HISS gives a near-interface V_Mo in a-HfO2/1L MoS2 (3.0 Å from interface 1 on the monolayer MoS2 side, 6-fold S-coordinated site) (remark: one site in one model; a metastable level in HSE06; includes a wider rearrangement of the stack; the carrier is trapped on other atoms nearby; not converged with the cell's size; the same calculation in HSE06 missed its lab check) an energy separation from the monolayer MoS2 VBM up to the (0/-1) transition level of 1.74 eV.